DFT results

r²SCAN+rVV10//rev-vdW-DF2 predicts that the reaction Ru(cymene)* + O* → Ru* + cyclo[C(CH(CH3)2)CHCHC(CH3)(O)CHCH]* on Ru(10-15) (cymene: p-cymene) (remark: this method puts whole depositions too far uphill) has a ΔEr (each adsorbed species calculated separately) of 1.70 eV.
r²SCAN+rVV10//rev-vdW-DF2 predicts that *CCCHCHCC + *O → *CCCHCCC + *OH on Mo(321) (remark: not checked against measurements) has a ΔEr (each adsorbed species calculated separately) of 0.85 eV.
HSE06-D3(BJ)//r²SCAN+rVV10 gives the reaction O-H* + CoCp2 → O-Co(C5H5)* + CpH (CoCp2 = bis(cyclopentadienyl)cobalt) at a full inhibitor layer of acetic acid (bound by AcOH + OH* → C2H3O2* + H2O; 0.7 per nm²) on methylated amorphous SiO2 (a model of SiOCH), with 2.8 Si-CH3 and 1.4 OH per nm² (1.45 nm² cell) (remark: not checked against measurements; one patch of a glass that a learned potential made; the slab may have a lower form) a reaction energy to the adsorbed products, relative to the separated reactants of 0.36 eV.